Task: estimate the r2SCAN+rVV10 result for the reaction O-H* + AlMe2(OiPr) → O-AlMe(OiPr)* + CH4 (AlMe2(OiPr) = isopropoxodimethylaluminium) at a full inhibitor layer of bis(dimethylamino)dimethylsilane (bound by SiMe2(NMe2)2 + H* → SiC4H12N* + C2H7N; 1.8 per nm²) on amorphous Al2O3 with 7.2 OH per nm² (1.11 nm² cell) (remark: not checked against measurements; one patch of a glass that a learned potential made; the slab has a lower form).
Answer: transition-state energy (relative to the separated reactants) -0.99 eV, activation barrier (from the adsorbed state) 0.97 eV, shift of the transition-state energy by the inhibitor (inhibited less uninhibited surface, each at its best site) 0.91 eV, reaction energy (from the separated reactants to the adsorbed products) -2.91 eV and reaction energy (from the separated reactants to the separated products) -2.60 eV

Task: estimate the r2SCAN+rVV10 result for an unsupported 4-cation-layer (100) slab cleaved from ferroelectric o-ZrO2 (Pca21) (bare slab, in-plane cell relaxed, areas taken before relaxation, polar axis [001]) (remark: not checked against measurements).
Answer: polar displacement in the film's middle as a share of the bulk's (along the bulk's direction) 63 %, polar displacement of the cations relative to the anions in the film's middle (in-plane magnitude) 0.198 Å and polar displacement of the cations relative to the anions in the film's middle (out-of-plane magnitude) 0.018 Å

Q: What does r2SCAN give for an In atom (neighbours O at 2.11, 2.14, 2.19, 2.20, 2.21 and 2.38 Å; nearest metal Zn at 2.97 Å; 5.03 Å from the defect) at an O vacancy (charge +1; the missing O was bonded to 2 In and 2 Ga; nearest metals In at 2.1 Å, Ga at 2.3 Å, In at 2.3 Å, Ga at 2.4 Å and In at 3.0 Å) in amorphous In-Ga-Zn-O (In:Ga:Zn = 3:2:1) (remark: a learned potential made the glass; it may ionize in a larger cell; this form is never the stable one in HSE06)?
A: The net s spin on the atom (in its PAW sphere) is 0.007 electrons, the net p spin on the atom (in its PAW sphere) is 0.001 electrons and the net d spin on the atom (in its PAW sphere) is 0.000 electrons.

Q: What does LAK + Boltzmann transport with a constant relaxation time give for Mo2SbS2 [#11] (r²SCAN geometry, b < a < c setting) (remark: the same calculation in r2SCAN missed its lab check on Hall coefficients for a constant mean free path; so anisotropic that a polycrystal's value can lie far from the mean)?
A: The ordinary weak-field Hall coefficient at 295 K (negative if electron-like) (averaged over directions) is 2.18 ×10⁻¹⁰ m³/C.

Q: What does HSE06 on r2SCAN geometries give for an O atom (bonded to 3 In and 1 Zn; 2.95 Å from the defect) at interstitial H (charge -1; as H on metal; nearest metals In at 1.8 Å, Zn at 2.3 Å, In at 2.8 Å, Zn at 3.0 Å and Zn at 3.1 Å) in amorphous In-Ga-Zn oxide (In:Ga:Zn = 4:2:3) (remark: such values missed their lab check; a learned potential made the glass; usually not the lowest form at this charge)?
A: The quadrupole coupling C_Q of ¹⁷O is -2.49 MHz.

Task: estimate the rev-vdW-DF2 with HSE06 band edges result for Ru at an interstitial site in monoclinic hafnium(IV) oxide [#14] (atoms exchanged with reservoirs of the pure elements) (remark: a lower state may be missing; not checked against measurements).
Answer: formation energy with Fermi level in mid gap 4.47 eV and most stable charge with Fermi level in mid gap 1 e

Q: What does CCSD(T)//ωB97X-D3(BJ) give for the electron-induced dipolar dissociation of gaseous ReO(OH) into O⁻ and Re(OH)⁺ (remark: not checked against measurements; some of this molecule's thresholds have a large triples correction)?
A: The thermochemical threshold energy at 0 K is 13.07 eV.

Task: estimate the HSE06 result for the Sn–Si complex (Sn_{Si}–Si_{i}) in elemental silicon-I (spin magnetic moments of 0 and 1 μB in charge states +2 and +1, respectively) (remark: one charge is never the lowest (negative U)).
Answer: mass-weighted displacement ΔQ between the charge states (+2/+1) 2.49 amu^½ Å and largest displacement of an atom between the charge states (+2/+1) 0.40 Å

Task: estimate the optB88-vdW//rev-vdW-DF2 result for scission of surface-bound Ti(NH3)F into surface-bound TiF and NH3 on the N/Ti termination of TiN(100) (remark: the same calculation in rev-vdW-DF2 missed its lab check).
Answer: activation barrier from the adsorbed reactant 0.58 eV

Task: estimate the PBE0-D3(BJ)//ωB97X-D3(BJ) result for the gas-phase ion-pair formation e⁻ + nPrNH2 → nPr⁺ (rearranged) + NH2⁻ + e⁻ (parent molecule: propylamine) (remark: not checked against measurements).
Answer: thermochemical threshold energy at 0 K 10.16 eV

Q: What does scalar-relativistic PBE0 give for an isolated pair of neutral Zr and Cd atoms (lowest electronic state found, relative to the separate atoms) (remark: not checked against measurements)?
A: The interaction energy (0.7 Å apart) is 953.2 eV, the interaction energy (0.8 Å apart) is 565.9 eV, the interaction energy (0.9 Å apart) is 342.2 eV, the interaction energy (1 Å apart) is 214.2 eV, the interaction energy (1.1 Å apart) is 138.4 eV and the interaction energy (1.2 Å apart) is 91.52 eV.

Task: estimate the LAK on r2SCAN geometries result for an O atom (bonded to 2 In and 1 Ga at 1.80 to 2.21 Å) in amorphous In-Ga-Zn-O (In:Ga:Zn = 2:1:1) (melt-quench model no. 5, without defects) (remark: such values missed their lab check; a learned potential made the glass).
Answer: quadrupole coupling C_Q of ¹⁷O 4.63 MHz

Task: estimate the ωB97X-D3(BJ) result for gaseous SiFBr2I⁺ (doublet, cation of: dibromofluoroiodosilane).
Answer: Si-F distance 1.560 Å, shortest Si-Br distance (center to ligand) 2.119 Å, longest Si-Br distance (center to ligand) 2.187 Å, Si-I distance 2.463 Å, Br-Si-Br angle 118 degrees and smallest Br-Si-F angle 112 degrees

Q: What does rev-vdW-DF2 on r2SCAN+rVV10 geometries give for Mo adatom on a free-standing GaSe monolayer containing a single top-layer Se vacancy (remark: not checked against measurements; the top is a crossing of two electronic states; a trap on the path costs more to leave; from below, a trap on the path costs more to leave; leaving the opening costs more; this method shows no barrier at that structure)?
A: The barrier to pass through the sheet from where it lands (from below) is -0.11 eV.

Q: What does r2SCAN give for an O atom (bonded to 4 In at 2.14 to 2.34 Å) in amorphous In-Ga-Zn oxide (In:Ga:Zn = 10:1:1) (defect-free, quenched sample 3) (remark: such values missed their lab check; a learned potential made the glass)?
A: The quadrupole coupling C_Q of ¹⁷O is 1.81 MHz and the field-gradient asymmetry η is 0.28.

Task: estimate the DD-PBE0 on r2SCAN geometries result for an interstitial Sc solute atom in hydrogenated amorphous silicon carbonitride SiCN:H (39% H) (defect charge 0, energetically preferred site of each cell, arithmetic mean over cells) (remark: not checked against measurements; the glass is a bond-switching model).
Answer: solution energy (against a free Sc atom) -3.56 eV

Task: estimate the r2SCAN result for an In atom (bonded to 5 O; 2.24 Å from the defect) at interstitial H (charge -1; as a hydroxyl; nearest metals In at 2.2 Å, In at 2.4 Å, In at 2.5 Å, In at 3.0 Å and In at 3.4 Å) in amorphous form of In2O3 (remark: such values missed their lab check, which had only other elements; a learned potential made the glass; it may ionize in a larger cell; metals trap two of the electrons, and in HSE06 such forms are almost never as stable as charge +1).
Answer: quadrupole coupling C_Q of ¹¹⁵In 314 MHz and field-gradient asymmetry η 0.76

Q: What does rev-vdW-DF2 give for RuOF3* → RuOF2* + F* on Ru(0001) (remark: this method puts whole depositions too far uphill)?
A: The reaction energy (each species adsorbed separately) is -0.27 eV.

Q: What does r2SCAN+rVV10 give for one Au atom on free-standing monolayer 1H-MoS2 with two S vacancies, one in each face and as close as they can be, at 2% biaxial tension (remark: this method missed its lab check)?
A: The binding energy (at its deepest site, against the free atom, positive if bound) is 3.45 eV, the energy relative to bulk Au (at its deepest site) is 0.37 eV and the energy relative to an adatom on the pristine sheet (at its deepest site) is -2.39 eV.

Q: What does r2SCAN give for an O atom (bonded to 3 In and 1 Ga; 3.05 Å from the defect) at an O vacancy holding one H (charge +1; as H on metal; the missing O was bonded to 4 In; nearest metals In at 2.2 Å, In at 2.3 Å, In at 2.4 Å, In at 2.5 Å and In at 3.7 Å) in amorphous indium gallium oxide with an atomic In:Ga ratio of 1:1 (remark: such values missed their lab check; a learned potential made the glass)?
A: The quadrupole coupling C_Q of ¹⁷O is 1.92 MHz and the field-gradient asymmetry η is 0.22.

Task: estimate the HSE06 on r2SCAN geometries result for an O atom (bonded to 2 In and 2 Zn at 2.03 to 2.16 Å) in low-density non-crystalline InGaZnO4 (mass density 5.24 g/cm³) (melt-quench model no. 2, without defects) (remark: such values missed their lab check; a learned potential made the glass; the sign means little, as η is near 1).
Answer: quadrupole coupling C_Q of ¹⁷O 2.28 MHz

Task: estimate the PBEsol result for wurtzite-type AlN with magnesium substituted on 16.7% and silicon on 16.7% of the cation sites ((0001) layer biaxially strained by +1%, one Al32Mg8Si8N48 quasirandom cell, no configurational averaging) (remark: the same calculation in r2SCAN+rVV10 missed its lab check).
Answer: electromechanical coupling kt² 10.0 %

Task: estimate the ωB97M-V//ωB97X-D3(BJ) result for the gas-phase dissociation n-C3F7OCF=CF2⁻ → CF3CFCF2OCFCF2⁻ (rearranged) + F (parent molecule: perfluoro(propyl vinyl ether)) (remark: not checked against measurements).
Answer: dissociation energy at 0 K 1.77 eV

Task: estimate the DD-RSH-CAM result for Ge substituting for Sn in ordered inverse spinel dizinc stannate [#91] (remark: this charge state isn't settled).
Answer: distance from the Ge atom to its nearest neighbour, O (charge +2) 1.82 Å, displacement of the Ge atom from the lattice site (charge +2) 0.29 Å, distance from the Ge atom to its nearest neighbour, O (charge 0) 1.87 Å and displacement of the Ge atom from the lattice site (charge 0) 0.01 Å

Q: What does rev-vdW-DF2 give for nickel cluster (n = 2) on a graphene support (lowest-energy geometry found, no chemical reaction with the support) (remark: the same calculation in r2SCAN+rVV10 missed its lab check)?
A: The binding energy per atom against isolated adatoms (positive if bound) is 0.44 eV, the energy to detach one atom as an isolated adatom is 0.89 eV and the energy per atom relative to the bulk metal is 2.88 eV.

Task: estimate the r2SCAN+rVV10 result for one Bi atom on free-standing monolayer 1H-MoS2 with two neighbouring S vacancies in the upper face (where it lands from below).
Answer: Bader charge of Bi 0.51 e, Hirshfeld moment of Bi 1.72 μB, net spin moment 1 μB and shortest Bi-S distance 2.57 Å

Task: estimate the r2SCAN result for As substituting for O in β-gallium sesquioxide (on O bonded to 4 Ga at 2.01 Å on average, magnetization 1 μB per cell at charge +4 and 0 μB per cell at charge +3) (remark: it has rearranged away from the named sites; one charge is never the lowest (negative U); an unsure charge correction).
Answer: mass-weighted displacement ΔQ between the charge states (+4/+3) 7.01 amu^½ Å and largest displacement of an atom between the charge states (+4/+3) 0.71 Å

Task: estimate the harmonic transition-state theory on RPBE//rev-vdW-DF2 result for the reaction BH2N(C(CH3)(NCH(CH3)2))(CH(CH3)2)* → BHN(C(CH3)(NCH(CH3)2))(CH(CH3)2)* + H* on Co(0001).
Answer: log10 of the backward rate constant in s⁻¹ (300 °C, per site at unit coverages) 2.1 and log10 of the reaction probability per collision from the gas (300 °C) -16.0

Q: What does optB88-vdW//rev-vdW-DF2 give for Rh(CH3)F5* on Rh(111) (remark: the same calculation in rev-vdW-DF2 missed its lab check; some starts fell apart, so it may be short-lived)?
A: The formation energy (against Rh(s), CH4(g), HF(g) and H2(g)) is 2.26 eV.

Q: What does CCSD(T)//ωB97X-D3(BJ) give for the gas-phase ion-pair formation e⁻ + GaS → Ga⁺ + S⁻ + e⁻ (remark: not checked against measurements)?
A: The thermochemical threshold energy at 0 K is 7.47 eV.

Q: What does r2SCAN give for Si3Ge (space group P-4m2) in which As replaces 0.694% of the Si atoms (2.5×10²⁰ cm⁻³) (ordered alloy, periodic array of neutral dopants, site beside 2 Si and 2 Ge, at the undoped r2SCAN lattice, site symmetry mm2, no spin-orbit coupling) (remark: not checked against measurements; another form is close in energy, and other methods may prefer it; the sampled k-points may miss some valleys)?
A: The Fermi level above the conduction band edge (undoped host with as many electrons in jellium) is 0.252 eV.

Q: What does harmonic transition-state theory on RPBE//rev-vdW-DF2 give for the dissociation of adsorbed Al(CH3)F2 into adsorbed AlF2 and CH3 on the Al-terminated Al3Ta(110) surface?
A: The log10 of the forward rate constant in s⁻¹ (200 °C) is 2.2, the log10 of the forward rate constant in s⁻¹ (300 °C) is 4.0, the log10 of the forward rate constant in s⁻¹ (400 °C) is 5.3, the log10 of the backward rate constant in s⁻¹ (300 °C, per site at unit coverages) is 9.7 and the log10 of the reaction probability per collision from the gas (300 °C) is -1.4.